First-principles data

Formula; Space group; Case; Theory; V/N [Å3/atom]
B4PAsBiSb; Pm; -; r²SCAN; 15.9
orthorhombic ordered ZrS₁.₅Se₀.₅; Fmm2, orthorhombic; at 8 gigapascals; rVV10; 18.2